compound	space group	system	theory	EA [eV]
Zn4P6N12Se	I-43m	(2 1 1) surface, terminated by a half-occupied layer of N, with 2 P beneath, from the bulk band edges	HSE06	1.88